DFT results

niobium-doped SnO₂ (space group P42/mnm) with 4.17% of the tin substituted (1.1×10²¹ dopant atoms/cm³), periodically repeated neutral dopants, lattice constants fixed at the undoped r2SCAN values, no SOC / LAK on r²SCAN geometries (remark: not checked against measurements; dopant states pin the Fermi level, so the carrier count is an estimate) / mean energy of the second-lowest majority-spin Nb d level in the conduction band (above the valence band edge): 4.29 eV / bottom of the second-lowest majority-spin Nb d level in the conduction band (above the valence band edge): 4.06 eV / top of the second-lowest majority-spin Nb d level in the conduction band (above the valence band edge): 4.43 eV / filling of the second-lowest majority-spin Nb d level in the conduction band: 0.0 % / share on Nb of the second-lowest majority-spin Nb d level in the conduction band: 72 %
a-In–Ga–Zn–O with cation ratio In:Ga:Zn = 2:2:1, O atom (bonded to 3 In and 1 Zn; 2.77 Å from the defect) at interstitial H (charge -1; as H on metal; nearest metals Zn at 1.6 Å, In at 2.0 Å, In at 3.3 Å, Ga at 3.4 Å and In at 3.6 Å) / r2SCAN (remark: not checked against measurements; a learned potential made the glass; usually not the lowest form at this charge; includes a lasting rearrangement of the glass; without the cell's charged background, about 0.2 eV higher per unit of positive charge; with the core hole its sign may differ) / initial-state O 1s core-level shift (CLS) from the mean O binding energy in the defect-free film: -0.15 eV / initial-state ΔBE(O 1s) vs. the same atom without the defect: -0.15 eV
solid Mo(C7H7O2)(allyl)(CO)2 (C7H7O2 has SMILES COC([O-])=C1C=CC=C1), crystalline molecular solid, C2/c symmetry, primitive-cell Z = 4 / r²SCAN+rVV10//rev-vdW-DF2 (remark: the same calculation in rev-vdW-DF2 missed its lab check on differences between like compounds) / static-lattice sublimation energy: 126.0 kJ mol⁻¹ / sublimation enthalpy at 298 K from the static energy with a −2RT correction: 121.1 kJ mol⁻¹
a-In–Ga–Zn–O with cation ratio In:Ga:Zn = 1:1:4, Zn atom (neighbours O at 1.93, 1.96 and 1.97 Å; H at 1.80 Å; nearest metal Zn at 2.88 Å; 1.8 Å from the defect) at an O vacancy holding two H (charge +1; as two H on metals; the missing O was bonded to 1 In and 3 Zn; nearest metals Zn at 1.8 Å, Zn at 1.9 Å, Zn at 2.1 Å, In at 2.6 Å and Ga at 3.2 Å) / HSE06 on r²SCAN geometries (remark: a learned potential made the glass; the isotropic part lacks core polarization; this form is never the stable one in HSE06) / a_iso(⁶⁷Zn): 15.8 MHz / zinc-67 principal hyperfine parameter A of smallest magnitude: 9.9 MHz / principal ⁶⁷Zn HFCC (middle in magnitude): 12.4 MHz / largest-magnitude ⁶⁷Zn A-tensor principal component: 25.1 MHz
a-In–Ga–Zn–O with cation ratio In:Ga:Zn = 4:2:3, In atom (neighbours O at 2.10, 2.11, 2.13, 2.15 and 2.26 Å; nearest metal Ga at 3.10 Å; 2.26 Å from the defect) at an O vacancy (charge +2; the missing O was bonded to 4 In; nearest metals In at 2.3 Å, In at 2.3 Å, In at 2.6 Å, In at 2.6 Å and In at 3.3 Å) / LAK on r²SCAN geometries (remark: such values missed their lab check, which had only other elements; a learned potential made the glass) / quadrupole coupling constant C_Q of ¹¹⁵In: -228 MHz / quadrupolar asymmetry: 0.24
gas-phase dissociation tBuCOOH → (CH3)3CCO + OH, parent molecule: pivalic acid / ωB97M-V//ωB97X-D3(BJ) (remark: not checked against measurements) / BDE at 0 K: 4.62 eV
bare Pt(111) surface, surface Pt atom (bonded to 9 Pt, and to Mo of the adsorbate; level with the adsorbate-free surface's top heavy atom; one of 2 alike) beside the adsorbed product of the step MoO2Cl* → MoO2* + Cl* (earlier: MoO2Cl2 dissociates at its bond to Cl), adsorbate coverage of 0.94 per nm² / RPBE ΔSCF on r²SCAN+rVV10 geometries (remark: its lab check passed, but had no case like this; the program warned about the relaxation's electronic state; the product may have lower forms) / platinum 4f7/2 electron binding energy below the Fermi level after calibration against a single experimental peak: 70.67 eV / Pt 4f7/2 binding energy shift relative to the substrate peak: -0.40 eV
gaseous VO2Br, name: bromodioxovanadium / ωB97X-D3(BJ) / Hirshfeld partial charge on vanadium: 0.72 e / Hirshfeld atomic charge of each O: -0.29 e / Hirshfeld partial charge on bromine: -0.14 e
bare, unpassivated (110) RuAl, surface Ru atom (bonded to 6 Al and 4 Ru, and to Sn of the adsorbate; level with the adsorbate-free surface's top heavy atom) beside intact adsorbed SnCl4, adsorbate coverage of 1.00 per nm² / PBEsol ΔSCF on r²SCAN+rVV10 geometries (remark: its lab check passed, but had no case like this; partly dissociated, with a bond stretched by over 18%; at best metastable, as a reacted form is lower) / Ru 3d5/2 binding energy shift relative to the substrate peak: 0.06 eV
amorphous InGaZnO₄ quenched at 270 K/ps, Ga atom (neighbours O at 1.86, 1.90 and 1.91 Å; H at 1.67 and 2.05 Å; nearest metal Zn at 3.17 Å; 1.67 Å from the defect) at an O vacancy holding two H (charge 0; as two H on metals; the missing O was bonded to 1 In, 1 Ga and 2 Zn; nearest metals Ga at 1.8 Å, Zn at 2.0 Å, In at 2.2 Å, Zn at 2.3 Å and In at 3.6 Å) / LAK ΔSCF on r²SCAN geometries (remark: not checked against measurements; a learned potential made the glass) / E_B(Ga 2p) − ⟨E_B(Ga 2p, defect-free film)⟩: 0.33 eV
gaseous MoCl3(NCMe)2⁻, quintet, in loosely held pieces, anion of: bis(acetonitrile)trichloromolybdenum / ωB97X-D3(BJ) / shortest Mo–Cl distance: 2.390 angstrom / shortest Mo–N distance: 2.160 angstrom
Si₃N₄(0001) (β phase, NH₂: 6.0 nm⁻², NH: 6.0 nm⁻²), Si atom (bonded to 4 Cl, and to N of the surface) of intact adsorbed SiCl4, adsorbate coverage of 0.67 per nm² / r²SCAN+rVV10 / Si-Cl bond length (min): 2.07 angstrom / longest Si-Cl bond distance: 2.23 angstrom / Si–N(surf) bond length: 1.84 angstrom / height above the topmost non-hydrogen atom of the adsorbate-free surface: 1.8 angstrom
CoSi₂ (space group Fm-3m, No. 225), free-standing 2.97 nm thick (111) film, 29-layer slab, Si-terminated on both sides, outermost Si–Si interlayer spacing 1.53 Å before relaxation, transport along [10-1] at 300 K, projected onto atomic spheres / r2SCAN / ballistic conductance projected onto layer 1 from the top (Si), normalised to the total: 2.0 % / ballistic conductance projected onto layer 2 from the top (Si), normalised to the total: 1.4 % / ballistic conductance projected onto layer 3 from the top (Co), normalised to the total: 8.6 % / ballistic conductance projected onto layer 4 from the top (Si), normalised to the total: 1.1 % / ballistic conductance projected onto layer 5 from the top (Si), normalised to the total: 1.0 % / ballistic conductance projected onto layer 6 from the top (Co), normalised to the total: 8.0 %
reaction ZrFCl₂(g) + e⁻ → ZrCl₂(g) + F⁻(g) / PBE0-D3(BJ)//ωB97X-D3(BJ) (remark: not checked against measurements) / E_th (thermochemical, 0 K): 3.46 eV
otherwise H-saturated Si(001)(2×1) containing rebonded SB steps, reaction AsH3(g) → AsH2* + H* (dissociative adsorption; AsH2 goes to the Si atom and H to the Ge atom) at two neighbouring rebonded atoms at a step's foot (bare Si and bare Ge), 4.73 nm² slab cell / HSE06-D3(BJ)//r²SCAN+rVV10 (remark: r2SCAN+rVV10 missed its lab check on barriers) / activation energy with respect to the adsorbed reactant: 0.07 eV / apparent activation energy (TS relative to the separated reactants): -1.01 eV / reverse activation barrier E_a(rev): 1.54 eV
gas-phase reaction [CuI]2 → 2 CuI / a collision-limit estimate on CCSD(T)//PBE0-D3(BJ) (remark: not checked against measurements) / upper limit of log10 k∞ (k∞ in s⁻¹) at 200 °C: -10.0 / upper limit of log10 k∞ (k∞ in s⁻¹) at 300 °C: -5.3 / upper limit of log10 k∞ (k∞ in s⁻¹) at 400 °C: -2.0